DFT results

compound	system	method	remark	result
α-cristobalite SiO2(101) with 4.9 single silanols per nm²	reaction Mg-O-H* + ZnEt2 → Mg-O-ZnEt* + C2H6 (next cycle's ligand exchange; following O-H* + MgCp2 → O-Mg(C5H5)* + CpH and then O-Mg(C5H5)* + H2O → O-Mg(OH)* + CpH; the grafted Mg is bonded to two O and one OH of the surface), 1.63 nm² cell	transition-state theory on HSE06-D3(BJ)//r2SCAN+rVV10	r2SCAN+rVV10 missed its lab check on barriers; other bonds change too; the starting surface has a lower form	log10(kf/s⁻¹) at 100 °C starting from the adsorbed pre-reaction complex 10.5; log10(kf/s⁻¹) at 200 °C starting from the adsorbed pre-reaction complex 10.9; log10(kf/s⁻¹) at 300 °C starting from the adsorbed pre-reaction complex 11.2; log10(kf/s⁻¹) at 400 °C starting from the adsorbed pre-reaction complex 11.4
hydroxylated monoclinic HfO2(-111), with 2.3 terminal OH and 2.3 bridging OH per nm²	reaction O-H* + Mn(EtCp)2 → O-Mn(EtCp)* + EtCpH (first ligand exchange), 1.31 nm² cell	transition-state theory on ωB97M-V//r2SCAN+rVV10	r2SCAN+rVV10 missed its lab check on barriers; a lower path may exist; crowded by its periodic images	lg(k/s⁻¹), adsorbed state → TS, at 100 °C 3.9; lg(k/s⁻¹), adsorbed state → TS, at 200 °C 5.9; lg(k/s⁻¹), adsorbed state → TS, at 300 °C 7.2; lg(k/s⁻¹), adsorbed state → TS, at 400 °C 8.1
Cl-terminated Si0.5Ge0.5(100)-(2×1) with one Cl per dimer atom	etch step (*Si)SiCl3 + *Ge-Cl → *Si-*Ge + SiCl4(g), where the two that stay were already bonded before the step (SiCl4 leaving, with a neighbour's Cl; once the site has reacted with 2 HCl), starting coordination of the Si site: 3 Cl at 2.04, 2.04, 2.04 Å + 1 Si at 2.38 Å, scissile bond 2.38 Å, A_cell = 1.22 nm²	transition-state theory on r2SCAN+rVV10	this method missed its lab check on barriers; includes the strain of a crowded layer; one random arrangement of the alloy	base-10 logarithm of the rate constant k (s⁻¹) for crossing the activation barrier at 25 °C -10.3; base-10 logarithm of the rate constant k (s⁻¹) for crossing the activation barrier at 250 °C -0.2; base-10 logarithm of the rate constant k (s⁻¹) for crossing the activation barrier at 600 °C 5.2
otherwise unpassivated GaN(10-10) surface	reaction CH3* + H* → CH4(g) (recombinative desorption) at two top atoms that face each other across a trough (Ga-CH3 and N-H), in-plane supercell area 1.32 nm²	transition-state theory on rev-vdW-DF2//r2SCAN+rVV10	r2SCAN+rVV10 missed its lab check on barriers	log₁₀ of the first-order rate constant for barrier crossing at 700 °C, in s⁻¹ 6.2; log₁₀ of the first-order rate constant for barrier crossing at 900 °C, in s⁻¹ 7.4; log₁₀ of the first-order rate constant for barrier crossing at 1100 °C, in s⁻¹ 8.2
otherwise clean AlSb(110)	reaction CH3* + H* → CH4(g) (recombinative desorption) at two bonded surface atoms (Al-CH3 and Sb-H), 1.61 nm² cell	transition-state theory on ωB97M-V//r2SCAN+rVV10	r2SCAN+rVV10 missed its lab check on barriers	log₁₀ of the first-order rate constant for barrier crossing at 400 °C, in s⁻¹ 1.5; log₁₀ of the first-order rate constant for barrier crossing at 550 °C, in s⁻¹ 3.5; log₁₀ of the first-order rate constant for barrier crossing at 700 °C, in s⁻¹ 5.0
amorphous Ta2O5 surface bearing 4.7 OH groups per nm²	reaction O-H* + O-AlEt2* → (O)2AlEt* + C2H6 (later ligand exchange; following O-H* + AlEt3 → O-AlEt2* + C2H6; the grafted Al is bonded to one O and one OH of the surface), in-plane supercell area 1.27 nm²	transition-state theory on HSE06-D3(BJ)//r2SCAN+rVV10	r2SCAN+rVV10 missed its lab check on barriers; one patch of a glass that a learned potential made	log₁₀ of the first-order rate constant for barrier crossing at 100 °C, in s⁻¹ -0.6; log₁₀ of the first-order rate constant for barrier crossing at 200 °C, in s⁻¹ 2.2; log₁₀ of the first-order rate constant for barrier crossing at 300 °C, in s⁻¹ 4.0; log₁₀ of the first-order rate constant for barrier crossing at 400 °C, in s⁻¹ 5.3
otherwise hydrogen-terminated Si(001)-2×1 surface	reaction GeH3SiH3(g) → GeH2SiH3* + H* (dissociative adsorption) at the two atoms of one dimer (bare Si and bare Si), A_cell = 2.36 nm²	transition-state theory on r2SCAN+rVV10	this method missed its lab check on barriers	log10(kf/s⁻¹) at 800 °C starting from the adsorbed pre-reaction complex 11.4; log10(kf/s⁻¹) at 1000 °C starting from the adsorbed pre-reaction complex 11.6
otherwise unpassivated InN(10-10) surface	reaction H* + H* → H2(g) (recombinative desorption) at two top atoms that face each other across a trough (In-H and N-H), in-plane supercell area 1.61 nm²	transition-state theory on HSE06-D3(BJ)//r2SCAN+rVV10	r2SCAN+rVV10 missed its lab check on barriers	log₁₀ of the first-order rate constant for barrier crossing at 400 °C, in s⁻¹ 1.3; log₁₀ of the first-order rate constant for barrier crossing at 550 °C, in s⁻¹ 3.5; log₁₀ of the first-order rate constant for barrier crossing at 700 °C, in s⁻¹ 4.9
otherwise H-covered Ge(001)-2×1	reaction F* + H* → HF(g) (recombinative desorption) at the two atoms of one dimer (Ge-F and Sn-H), 2.56 nm² cell	transition-state theory on HSE06-D3(BJ)//r2SCAN+rVV10 with a ωB97M-V cluster correction	r2SCAN+rVV10 missed its lab check on barriers	log₁₀ of the first-order rate constant for barrier crossing at 300 °C, in s⁻¹ -3.5; log₁₀ of the first-order rate constant for barrier crossing at 400 °C, in s⁻¹ -1.0; log₁₀ of the first-order rate constant for barrier crossing at 500 °C, in s⁻¹ 0.8
hydroxylated α-Al2O3(0001), with 15.3 bridging OH per nm²	reaction O-H* + Al(acac)3 → O-Al(acac)2* + Hacac (first ligand exchange), 1.37 nm² cell	transition-state theory on rev-vdW-DF2//r2SCAN+rVV10	r2SCAN+rVV10 missed its lab check on barriers; a higher saddle may lie on the way; crowded by its periodic images; other bonds change too; the products lie above the transition state	log10(kf/s⁻¹) at 100 °C starting from the adsorbed pre-reaction complex 1.2; log10(kf/s⁻¹) at 200 °C starting from the adsorbed pre-reaction complex 3.7; log10(kf/s⁻¹) at 300 °C starting from the adsorbed pre-reaction complex 5.3; log10(kf/s⁻¹) at 400 °C starting from the adsorbed pre-reaction complex 6.4
hydroxylated rutile-phase SnO2(110) bearing 4.7 terminal and 4.7 bridging OH groups per nm²	reaction O-H* + SnMe4 → O-SnMe3* + CH4 (first ligand exchange), in-plane supercell area 1.29 nm²	transition-state theory on rev-vdW-DF2//r2SCAN+rVV10	r2SCAN+rVV10 missed its lab check on barriers; sensitive to the slab's thickness	lg(k/s⁻¹), adsorbed state → TS, at 100 °C -1.9; lg(k/s⁻¹), adsorbed state → TS, at 200 °C 1.1; lg(k/s⁻¹), adsorbed state → TS, at 300 °C 3.1; lg(k/s⁻¹), adsorbed state → TS, at 400 °C 4.5
hydroxyl-terminated β-Ga2O3(010), 5.8 terminal OH and 5.8 bridging OH per nm²	reaction O-H* + SnCl4 → O-SnCl3* + HCl (first ligand exchange), in-plane supercell area 1.37 nm²	transition-state theory on HSE06-D3(BJ)//r2SCAN+rVV10	r2SCAN+rVV10 missed its lab check on barriers; the products lie above the transition state	lg(k/s⁻¹), adsorbed state → TS, at 100 °C -5.0; lg(k/s⁻¹), adsorbed state → TS, at 200 °C -1.3; lg(k/s⁻¹), adsorbed state → TS, at 300 °C 1.2; lg(k/s⁻¹), adsorbed state → TS, at 400 °C 2.8
clean (110)-oriented GaP surface	reaction Be (adatom) + Ga (top layer) → Be (top layer) + Ga (adatom) (an adatom's exchange into the top layer), in-plane supercell area 1.25 nm²	transition-state theory on ωB97M-V//r2SCAN+rVV10	not checked against measurements	log₁₀ of the first-order rate constant for barrier crossing at 400 °C, in s⁻¹ 9.6; log₁₀ of the first-order rate constant for barrier crossing at 550 °C, in s⁻¹ 10.2; log₁₀ of the first-order rate constant for barrier crossing at 700 °C, in s⁻¹ 10.6
(0001) surface of β-Si3N4 covered with NH2 (6.0 nm⁻²) and NH (6.0 nm⁻²)	reaction N-H* + N-Al(NH2)2* → (N)2Al(NH2)* + NH3 (condensation; following N-H* + AlMe3 → N-AlMe2* + CH4 and then N-AlMe2* + NH3 → N-AlMe(NH2)* + CH4 and then N-AlMe(NH2)* + NH3 → N-Al(NH2)2* + CH4; the grafted Al is bonded to one N and two NH2 of the surface), A_cell = 1.50 nm²	transition-state theory on r2SCAN+rVV10	not checked against measurements; the products lie above the transition state	base-10 logarithm of the rate constant in s⁻¹ for crossing the activation barrier at 100 °C 6.1; base-10 logarithm of the rate constant in s⁻¹ for crossing the activation barrier at 200 °C 7.5; base-10 logarithm of the rate constant in s⁻¹ for crossing the activation barrier at 300 °C 8.5; base-10 logarithm of the rate constant in s⁻¹ for crossing the activation barrier at 400 °C 9.2
InGaZnO4 (amorphous, OH coverage 6.9 nm⁻²)	reaction OH* + MeOH → OMe* + H2O (surface group's replacement), A_cell = 1.16 nm²	transition-state theory on r2SCAN+rVV10	not checked against measurements; one patch of a glass that a learned potential made; the barrier may be largely the molecule's release from another site; the products lie above the transition state	log10(kf/s⁻¹) at 400 °C starting from the adsorbed pre-reaction complex 7.2
SnF4(001) surface	ligand transfer F* + AlCl(CH3)2 → Cl* + AlF(CH3)2, which hands Cl to a top Sn atom (originally bonded to 6 F), 1.65 nm² slab cell	transition-state theory on r2SCAN+rVV10	this method missed its lab check on barriers; a higher saddle may lie on the way; the products lie above the transition state	log10 of the rate coefficient in s⁻¹ for crossing the activation barrier from the adsorbed state, 150 °C 9.1; log10 of the rate coefficient in s⁻¹ for crossing the activation barrier from the adsorbed state, 250 °C 9.8; log10 of the rate coefficient in s⁻¹ for crossing the activation barrier from the adsorbed state, 350 °C 10.2